We ran transition-state theory on rev-vdW-DF2//r2SCAN+rVV10 on the reaction OH* + Si(nBu)(OH)3 → C4H11O3Si* + H2O (Si(nBu)(OH)3 = butyltrihydroxysilane) on amorphous SiO$_{2}$ film surface with an areal OH density of 4.1/nm² (1.45 nm² supercell, gas pressure 10 Pa) (remark: this method missed its lab check on sticking probabilities; one patch of a glass that a learned potential made; the adsorbed and transition states count from slightly different forms of the surface; the reference surface relaxed to a lower form; the slab has a lower form; with estimated vibrations) and found that its Arrhenius activation energy for reaction from the adsorbed state (250 °C) is 1.16 eV and its base-10 logarithm of the unimolecular rate constant from the adsorbed state in s⁻¹ at 250 °C is 2.2.